{"compound": "AlGa3As3Sb", "space_group": "R3m, #160", "system": "(11-20)-oriented surface, film thickness 4.1 Å", "method": "HSEsol", "ionisation energy [eV]": 5.68}
{"compound": "Ru-Pd-Ga compound RuPdGa2", "space_group": "Fm-3m, #225", "system": "(110)-oriented surface, film thickness 6.4 Å", "method": "DFT-HSE06", "remark": "doubtful: it includes the strain energy of another functional's geometry", "surface energy [J m⁻²]": 1.35}
{"compound": "hexagonal uranium(V,VI) oxide", "method": "DFT-PBEsol", "maximum local spin moment [μB]": 0.565}
{"compound": "Sr-Pd-Ga compound Sr3PdGa3", "space_group": "P-1, #2", "system": "neutral Ga monovacancy (next to 1 Ga and 1 Pd), 28 atoms per supercell", "method": "DFT-r2SCAN", "largest atomic shift in the host crystal [Å]": 0.468}
{"compound": "barium tin phosphide Ba4SnP", "space_group": "P4/mmm, #123", "system": "(101)-oriented surface, film thickness 4.6 Å", "method": "HISS+SOC", "DOS within ~0.2 eV of E_F [states/eV per atom]": 0.886}
{"compound": "Y-Ni-Sn compound Y3NiSn5", "space_group": "P-62m, #189", "system": "(10-10)-oriented surface, film thickness 6.6 Å", "method": "r2SCAN+rVV10", "surface energy [J m⁻²]": 0.73}
{"compound": "tantalum molybdenum nitride TaMoN", "space_group": "P4/nmm, #129", "system": "Ag-on-Ta substitution, 1 in every 8 substituted", "method": "DFT-r2SCAN", "DOS within ~0.4 eV of E_F [states/eV per atom]": 0.299}
{"compound": "Ga6NP2As3", "space_group": "Pm, #6", "system": "In-on-Ga substitution (site 6 of 6), 1 in every 12 substituted", "method": "TM", "remark": "doubtful: it includes the strain energy of another functional's geometry", "substitution energy [eV]": 0.77}